Calculated properties

r2SCAN+rVV10 run on Cl-terminated Si0.5Ge0.5(100)-(2×1) surface with one Cl per dimer atom, etch step (*Si)SiCl3 + Cl(g) → *Si• + SiCl4(g) (Cl• breaking the last Si-Si back bond; once the site has reacted with 2 Cl2), 1.22 nm² cell (remark: not checked against measurements; includes the strain of a crowded layer; one random arrangement of the alloy; without the halogen atom's spin-orbit coupling) finished: adsorption energy before reaction (negative if bound) = -0.39 eV